According to DFT-LDA, ZrTa3Si4 (zirconium tantalum silicide) (Pm, monoclinic) (at 2 GPa) has a density of states within about 0.2 eV of the Fermi energy of 0.500 states/eV per atom.

According to DFT (PBE), intermetallic AgCoSn (I4/mmm, tetragonal) has a density of states within about 0.2 eV of the Fermi energy of 0.988 states/eV per atom, a spin polarisation in the vicinity of the Fermi level of -45.19 % and a max. atomic spin moment ms of 0.517 μ_B.